Computed values

| Compound | Symmetry | observed | Method | Remark | Result |
|---|---|---|---|---|---|
| orthorhombic Li2AgRuF8 | Cmmm | - | DFT (r2SCAN) | - | ⟨q_Bader⟩(Li) 0.93 e; ⟨q_Bader⟩(Ag) 1.16 e; ⟨q_Bader⟩(Ru) 2.31 e; ⟨q_Bader⟩(F) -0.67 e |
| scheelite-type PbWO4 | I41/a | formation enthalpy = -1121 kJ/mol (tetragonal) | DFT (r2SCAN) | - | formation energy from the elements -2.08 eV/atom |
| monoclinic RbWBr6 | C2/c | - | r2SCAN+U+rVV10 | - | valence-band effective DOS at 300 K 4.9e+19 cm⁻³; spacing between the uppermost valence band and the next one of like spin 0.19 eV; energy separation between the spin-up and spin-down valence-band maxima 0.44 eV |
| orthorhombic Fe2Co5Si | Pbam | - | DFT (r2SCAN) | - | B_0 200 GPa |
| orthorhombic Ag2HgSiS4 | Pmn21 | - | DFT (r2SCAN) | - | rigidity modulus 15.7 GPa; Young's modulus of elasticity 43.2 GPa; ν 0.38; theoretical density 5.31 g/cm3; bulk modulus 59.8 GPa; universal anisotropy index (5G_V/G_R + K_V/K_R − 6) 0.36 |
| tetragonal Ba2Eu2Cu2Ti2O11 | P4/mmm | - | hybrid DFT (HSE06) | - | computed band-gap energy 0.11 eV |
| tetragonal Zr4NiAg | P4/mcc | - | DFT (r2SCAN) | - | unsigned quadrupole coupling constant (QCC) of Ni 6.83 MHz; highest Ni NQR frequency 3.41 MHz; V_zz at the Ag nucleus -2.66 ×10²¹ V/m²; electric field gradient asymmetry η at the silver nucleus 0.00 |
| triclinic BaBS3 | P1 | - | r2SCAN+SOC | - | VB spin splitting 0.00 meV; energy separation of the spin-split conduction bands 0.00 meV |
| cubic Ni4TiGeO8 | F-43m | - | r2SCAN+U | - | electron DOS effective mass 0.41 m_0; conduction band effective density of states N_c at 300 K 6.6e+18 cm⁻³; energy offset of the next same-spin conduction band 0.12 eV; valence-band hole effective mass 2.8 m_0; hole DOS effective mass 9.1 m_0; valence-band effective DOS at 300 K 6.9e+20 cm⁻³ |
| Ba2MgC6O6N6 | R-3 | - | DFT (r2SCAN) | - | average Bader volume of Ba 23.9 Å³; average Bader volume of Mg 4.9 Å³; average Bader volume of C 4.0 Å³; average Bader volume of O 14.1 Å³; average Bader volume of N 13.0 Å³ |
| BaBeSiO4 | Cm | - | DFT (r2SCAN) | - | C44 30.6 GPa; C55 54.7 GPa; C66 18.0 GPa; C15 8.6 GPa; C25 17.3 GPa; C35 14.5 GPa |
| tetragonal PaFeAsN | P4/nmm | - | DFT (r2SCAN) | - | interband imaginary permittivity ε″ at 0.5 eV 13; interband imaginary permittivity ε″ at 0.75 eV 15; interband imaginary permittivity ε″ at 1 eV 20; interband imaginary permittivity ε″ at 1.25 eV 26; interband imaginary permittivity ε″ at 1.5 eV 24; interband imaginary permittivity ε″ at 2 eV 16 |
| Cs2InCrCl6 | Fm-3m | - | hybrid DFT (HSE06) | - | largest sphere-integrated Cr moment magnitude 2.90 μB |
| monoclinic AlAsBr6 | C2/m | - | r2SCAN+rVV10 shifted to the HSE06 gap | - | absorption threshold for vertical transitions at α = 1 μm⁻¹ 3.45 eV; computed E_onset − E_g 0.03 eV; absorption threshold for vertical transitions at α = 10 μm⁻¹ 3.65 eV; direct-transition absorption coefficient α(589 nm) 0.00 per μm; η_max of an ideal 0.5 μm thick solar cell (direct transitions only) 1.5 % |
| tetragonal Ni2IrGe | P4/mmm | - | DFT (r2SCAN) | - | computed band-gap energy 0.00 eV |
| triclinic Cs2H2SiP4O14 | P-1 | - | r2SCAN+SOC | - | VB spin splitting 0.00 meV; k-linear spin-splitting coefficient of the valence band 0.00 eV Å; energy separation of the spin-split conduction bands 0.00 meV; spin-splitting coefficient α_CB 0.00 eV Å |
| Sc4Sb3P | Cmmm | - | DFT (r2SCAN) | - | bulk resistivity times mean free path along the axis where the product is largest 58.8 ×10⁻¹⁶ Ω m² |
| tetragonal ScHfIrAu | P4mm | - | DFT (r2SCAN) | - | interband imaginary permittivity ε″ at 0.5 eV 69; interband imaginary permittivity ε″ at 0.75 eV 50; interband imaginary permittivity ε″ at 1 eV 45; interband imaginary permittivity ε″ at 1.25 eV 24; interband imaginary permittivity ε″ at 1.5 eV 17; interband imaginary permittivity ε″ at 2 eV 9.3 |
| tetragonal Sr2Sb | I4/mmm | - | r2SCAN+rVV10 | - | per-atom electron population of the occupied Sb(5s) states 1.8; E_F-referenced center of mass of the occupied Sb 5s partial DOS -9.26 eV; per-atom electron population of the occupied Sb(5p) states 5.0; E_F-referenced center of mass of the occupied Sb 5p partial DOS -2.42 eV |
| HgGa2Te3S | P1 | - | r2SCAN+rVV10 | - | V_zz at the S nucleus -9.43 ×10²¹ V/m²; electric field gradient asymmetry η at the sulfur nucleus 0.55; unsigned quadrupole coupling constant (QCC) of S 15.8 MHz; highest S NQR frequency 8.31 MHz |
| Rb3Sm2YO6 | C2/m | - | DFT (r2SCAN) | 4f levels left out | E_hull 2 meV per atom; theoretical density 5.77 g/cm3 |
| monoclinic NiNbO4 | C2/m | - | r2SCAN+U | - | density of states at the Fermi energy 0.22 per eV per atom |
| monoclinic iron(II) perrhenate (FeRe2O8) | C2/m | - | r2SCAN+U+rVV10 | - | conduction-band effective mass 1.60 m_0 |
| Mg14CdZnO16 | Pmmm | - | DFT (r2SCAN) | - | per-atom electron population of the occupied Cd(4d) states 9.9; normalized first moment of the occupied Cd 4d projected density of states about the VBM -7.40 eV; per-atom electron population of the occupied Zn(3d) states 9.9; normalized first moment of the occupied Zn 3d projected density of states about the VBM -5.21 eV; per-atom electron population of the occupied O(2p) states 5.5; normalized first moment of the occupied O 2p projected density of states about the VBM -3.29 eV |
| orthorhombic Ce2Co3Ge5 | Ibam | - | DFT (r2SCAN) | - | C44 84.1 GPa; C55 63.9 GPa; C66 85.0 GPa |
| NiCu4Au2 | I4/mmm | - | DFT (r2SCAN) | - | interband imaginary permittivity ε″ at 3 eV 7.8; interband imaginary permittivity ε″ at 5 eV 4.9 |
| tetragonal Sc5Zr4Zn | P4/mmm | - | DFT (r2SCAN) | - | Sc 3d partial density of states at the Fermi level per eV per Sc atom 0.75; Zr 4d partial density of states at the Fermi level per eV per Zr atom 1.06; Zn 3d partial density of states at the Fermi level per eV per Zn atom 0.010 |
| monoclinic AgAu6Al2 | C2/m | - | DFT (r2SCAN) | - | plasma frequency ω_p 6.22 eV; rms Fermi velocity ⟨v_F²⟩^(1/2) 10.0 ×10⁵ m/s; product of electrical resistivity ρ and carrier mean free path λ 13.3 ×10⁻¹⁶ Ω m²; lowest Drude plasma frequency 5.71 eV; largest intraband plasma frequency 6.82 eV; ρλ along the most favorable axis 11.1 ×10⁻¹⁶ Ω m² |
| La2ZnGa3Al4 | P-4m2 | - | DFT (r2SCAN) | - | per-atom electron population of the occupied Ga(4s) states 1.0; E_F-referenced center of mass of the occupied Ga 4s partial DOS -7.39 eV; per-atom electron population of the occupied Ga(4p) states 2.4; E_F-referenced center of mass of the occupied Ga 4p partial DOS -3.46 eV; per-atom electron population of the occupied Al(3p) states 2.1; E_F-referenced center of mass of the occupied Al 3p partial DOS -3.74 eV |
| orthorhombic Sc3Au2In2 | Cmmm | - | DFT (r2SCAN) | metallic, and in good metals electrons carry most of the heat | K/G 2.30; longitudinal sound velocity 3.95 km s⁻¹; transverse wave speed c_T 2.07 km s⁻¹; mean sound speed 2.32 km s⁻¹; Debye temperature 250 K; κ_ph,min 0.59 W/m·K |
| monoclinic CaYO2(O2) | Cm | - | r2SCAN shifted to the HSE06 gap | - | computed E_onset − E_g 0.30 eV; absorption threshold for vertical transitions at α = 10 μm⁻¹ 2.67 eV; direct-transition absorption coefficient α(589 nm) 0.00 per μm; η_max of an ideal 0.5 μm thick solar cell (direct transitions only) 12.6 % |
| Pd6Pt2Au3 | P-1 | - | DFT (r2SCAN) | - | ⟨q_Bader⟩(Pd) 0.08 e; ⟨q_Bader⟩(Pt) -0.17 e; ⟨q_Bader⟩(Au) -0.06 e |